Computed values

Crystal, System, Functional, Remark, Result
amorphous indium zinc oxide with an atomic In:Zn ratio of 5:1, "O atom (bonded to 3 In; 3.66 Å from the defect) at an O vacancy holding one H (charge +1; as H on metal; the missing O was bonded to 4 In and 1 Zn; nearest metals Zn at 1.9 Å, In at 2.4 Å, In at 2.6 Å, In at 2.8 Å and In at 2.8 Å)", HSE06 on r2SCAN geometries, such values missed their lab check; a learned potential made the glass, ¹⁷O NMR quadrupolar coupling parameter C_Q 5.97 MHz
"amorphous mixed oxide of indium, gallium and zinc in the atomic proportions 2:1:1", "O atom (bonded to 1 In, 1 Ga and 1 Zn; 3.01 Å from the defect) at an O vacancy (charge +2; the missing O was bonded to 2 In and 2 Ga; nearest metals In at 2.2 Å, In at 2.5 Å, Ga at 2.5 Å, Ga at 2.6 Å and In at 3.0 Å)", r2SCAN, such values missed their lab check; a learned potential made the glass; includes a lasting rearrangement of the glass, ¹⁷O NMR quadrupolar coupling parameter C_Q -4.43 MHz; quadrupole asymmetry parameter η 0.79
amorphous In-Zn oxide (In:Zn = 1:1), "O atom (bonded to 2 In and 2 Zn; 2.94 Å from the defect) at an O vacancy (charge 0; the missing O was bonded to 2 In and 3 Zn; nearest metals Zn at 1.7 Å, In at 2.0 Å, Zn at 2.2 Å, Zn at 2.6 Å and In at 2.6 Å)", r2SCAN, such values missed their lab check; a learned potential made the glass, ¹⁷O NMR quadrupolar coupling parameter C_Q -3.96 MHz; quadrupole asymmetry parameter η 0.69
a-InGaZnO4 (cooling rate 270 K/ps), "O atom (bonded to 3 In and 1 Zn; 2.56 Å from the defect) at an O vacancy holding one H (charge -1; as H on metal; the missing O was bonded to 2 In and 1 Ga; nearest metals Zn at 1.5 Å, In at 1.9 Å, Zn at 2.1 Å, Zn at 2.6 Å and Ga at 3.0 Å)", LAK on r2SCAN geometries, "such values missed their lab check; a learned potential made the glass; metals trap two of the electrons, and in HSE06 such forms are almost never as stable as charge +1; includes a lasting rearrangement of the glass", ¹⁷O NMR quadrupolar coupling parameter C_Q 1.41 MHz
"amorphous mixed oxide of indium, gallium and zinc in the atomic proportions 1:2:1", "O atom (bonded to 2 In and 1 Ga; 2.76 Å from the defect) at an O vacancy (charge 0; the missing O was bonded to 1 In, 1 Ga and 1 Zn; nearest metals Ga at 1.6 Å, Zn at 1.8 Å, In at 2.0 Å, Zn at 3.4 Å and Ga at 3.5 Å)", LAK on r2SCAN geometries, such values missed their lab check; a learned potential made the glass, ¹⁷O NMR quadrupolar coupling parameter C_Q -3.35 MHz